Task: estimate the HSE result for Fe_Si in 4H-SiC in P6₃mc (4H polytype, charge -2, spin 2, on the hexagonal site of Si, about Cs symmetry, nucleus: Fe with 4 C at 2.04 to 2.05 Å, part of the defect and with the most spin) (remark: transition-metal guests' couplings missed their lab check; sensitive to the k-mesh; the orbital term is left out, and may be large).
Answer: isotropic component of the ⁵⁷Fe A tensor -10.1 MHz and anisotropic ⁵⁷Fe hyperfine coupling constant b (A∥ = a + 2b) 5.41 MHz

Task: estimate the PBEsol on HSE06 geometries result for Fe_Ga–V_N in GaN (charge 0, spin 2, about Cs symmetry, nucleus: Fe with 3 N at 1.99 to 2.03 Å, part of the defect and with the most spin) (remark: transition-metal guests' couplings missed their lab check; the orbital term is left out, and may be large).
Answer: isotropic component of the ⁵⁷Fe A tensor -7.88 MHz and anisotropic ⁵⁷Fe hyperfine coupling constant b (A∥ = a + 2b) 4.56 MHz

Task: estimate the PBEsol on HSE06 geometries result for interstitial Fe in beta-Si3N4 in P63/m (charge -2, spin 1, about Cs symmetry, nucleus: Fe with 4 Si at 2.29 to 2.42 Å and 3 N at 2.37 to 2.45 Å, part of the defect and with the most spin) (remark: transition-metal guests' couplings missed their lab check; the orbital term is left out, and may be large).
Answer: isotropic component of the ⁵⁷Fe A tensor 39.7 MHz and anisotropic ⁵⁷Fe hyperfine coupling constant b (A∥ = a + 2b) 0.86 MHz

Task: estimate the PBEsol on HSE06 geometries result for Fe_Si in Si₂N₂O in Cmc2₁ (charge -2, spin 2, about C1 symmetry, nucleus: Fe with 1 O at 1.88 Å and 3 N at 1.98 Å, part of the defect and with the most spin) (remark: transition-metal guests' couplings missed their lab check; the orbital term is left out, and may be large).
Answer: isotropic component of the ⁵⁷Fe A tensor -13.3 MHz and anisotropic ⁵⁷Fe hyperfine coupling constant b (A∥ = a + 2b) 5.02 MHz

Q: What does r2SCAN on HSE06 geometries give for In_Si–Feᵢ in Si (charge +1, spin 2, about Cs symmetry, nucleus: Fe with 9 Si at 2.41 to 2.85 Å and 1 In at 2.77 Å, part of the defect and with the most spin) (remark: transition-metal guests' couplings missed their lab check; the orbital term is left out, and may be large)?
A: The isotropic component of the ⁵⁷Fe A tensor is -6.93 MHz and the anisotropic ⁵⁷Fe hyperfine coupling constant b (A∥ = a + 2b) is 0.63 MHz.

Q: What does DD-PBE0 on HSE06 geometries give for Fe_In in c-In₂O₃ (charge +2, spin 3/2, on the In site with 6 O at a mean 2.18 Å, about S6 symmetry, nucleus: Fe with 6 O at 1.91 Å, part of the defect and with the most spin) (remark: transition-metal guests' couplings missed their lab check; the orbital term is left out, and may be large)?
A: The isotropic component of the ⁵⁷Fe A tensor is -14.5 MHz and the anisotropic ⁵⁷Fe hyperfine coupling constant b (A∥ = a + 2b) is 0.53 MHz.

Q: What does r2SCAN on HSE06 geometries give for Feᵢ in α-quartz SiO₂ in P3₂21 (charge +2, spin 2, about C1 symmetry, nucleus: Fe with 5 O at 2.00 to 2.31 Å, part of the defect and with the most spin) (remark: transition-metal guests' couplings missed their lab check; the orbital term is left out, and may be large)?
A: The isotropic component of the ⁵⁷Fe A tensor is -13.0 MHz and the anisotropic ⁵⁷Fe hyperfine coupling constant b (A∥ = a + 2b) is 5.31 MHz.

Q: What does PBEsol on HSE06 geometries give for Fe_Ti in rutile TiO₂ in P4₂/mnm (charge +2, spin 2, about Cs symmetry, nucleus: Fe with 6 O at 1.76 to 1.91 Å, part of the defect and with the most spin) (remark: transition-metal guests' couplings missed their lab check; the orbital term is left out, and may be large)?
A: The isotropic component of the ⁵⁷Fe A tensor is -10.8 MHz and the anisotropic ⁵⁷Fe hyperfine coupling constant b (A∥ = a + 2b) is -0.62 MHz.

Q: What does PBEsol on HSE06 geometries give for Fe on Hf's site in monoclinic HfO2 in P21/c (charge +1, spin 5/2, about C1 symmetry, nucleus: Fe with 6 O at 1.80 to 2.21 Å, part of the defect and with the most spin) (remark: transition-metal guests' couplings missed their lab check; not a gapped ground state in this method; the orbital term is left out, and may be large)?
A: The isotropic component of the ⁵⁷Fe A tensor is -9.93 MHz and the anisotropic ⁵⁷Fe hyperfine coupling constant b (A∥ = a + 2b) is 2.86 MHz.

Q: What does DD-PBE0 on HSE06 geometries give for Feᵢ in zinc-blende SiGe (an ordered alloy, charge +1, spin 3/2, about C3v symmetry, nucleus: Fe with 4 Si at 2.45 to 2.50 Å and 6 Ge at 2.77 to 2.85 Å, part of the defect and with the most spin) (remark: transition-metal guests' couplings missed their lab check; the orbital term is left out, and may be large)?
A: The isotropic component of the ⁵⁷Fe A tensor is -12.7 MHz and the anisotropic ⁵⁷Fe hyperfine coupling constant b (A∥ = a + 2b) is 2.17 MHz.

Task: estimate the r2SCAN on HSE06 geometries result for Feᵢ in corundum (Al₂O₃) (charge -1, spin 1/2, about C1 symmetry, nucleus: Fe with 3 O at 1.86 to 2.08 Å and 3 Al at 2.14 to 2.26 Å, part of the defect and with the most spin) (remark: transition-metal guests' couplings missed their lab check; this charge is never the stable one; the orbital term is left out, and may be large).
Answer: isotropic component of the ⁵⁷Fe A tensor -28.3 MHz and anisotropic ⁵⁷Fe hyperfine coupling constant b (A∥ = a + 2b) -15.1 MHz

Q: What does PBEsol on HSE06 geometries give for Fe on Ga's site next to interstitial H in beta-Ga2O3 in C2/m (charge +1, spin 5/2, on the Ga site with 6 O at a mean 2.00 Å, about Cs symmetry, nucleus: Fe with 6 O at 1.92 to 2.16 Å, part of the defect and with the most spin) (remark: transition-metal guests' couplings missed their lab check; the orbital term is left out, and may be large)?
A: The isotropic component of the ⁵⁷Fe A tensor is -15.6 MHz and the anisotropic ⁵⁷Fe hyperfine coupling constant b (A∥ = a + 2b) is -0.21 MHz.

Q: What does PBEsol on HSE06 geometries give for Fe_Sn in tetragonal rutile SnO₂ (charge 0, spin 2, about D2h symmetry, nucleus: Fe with 6 O at 1.91 to 2.06 Å, part of the defect and with the most spin) (remark: transition-metal guests' couplings missed their lab check; the orbital term is left out, and may be large)?
A: The isotropic component of the ⁵⁷Fe A tensor is -14.2 MHz and the anisotropic ⁵⁷Fe hyperfine coupling constant b (A∥ = a + 2b) is 3.11 MHz.

Task: estimate the DD-PBE0 on HSE06 geometries result for Fe_Zr in m-ZrO₂ (charge +1, spin 5/2, about C1 symmetry, nucleus: Fe with 6 O at 1.80 to 2.22 Å, part of the defect and with the most spin) (remark: transition-metal guests' couplings missed their lab check; the orbital term is left out, and may be large).
Answer: isotropic component of the ⁵⁷Fe A tensor -10.4 MHz and anisotropic ⁵⁷Fe hyperfine coupling constant b (A∥ = a + 2b) 2.63 MHz

Task: estimate the DD-PBE0 on HSE06 geometries result for Fe_Hf in HfZrO₄ in Pc (polar orthorhombic phase, Hf and Zr in alternate (001) planes, charge -1, spin 5/2, about C1 symmetry, nucleus: Fe with 6 O at 1.97 to 2.23 Å, part of the defect and with the most spin) (remark: transition-metal guests' couplings missed their lab check; the orbital term is left out, and may be large).
Answer: isotropic component of the ⁵⁷Fe A tensor -20.2 MHz and anisotropic ⁵⁷Fe hyperfine coupling constant b (A∥ = a + 2b) -0.09 MHz